ZrNb3Si4 in Pm by DFT-PBE => density 6.242 g cm⁻³, mean NN distance 2.537 Å, cell parameter a 5.117 Å, b-axis lattice constant 3.764 Å, length of lattice vector c 6.660 Å, angle β between the conventional lattice vectors a and c 90.70 deg
NbW in Pm-3m by DFT-PBE => density 13.57 g cm⁻³, mean NN distance 2.802 Å, cell parameter a 3.235 Å, avg. NN distance at the Nb site (8 neighbors) 2.802 Å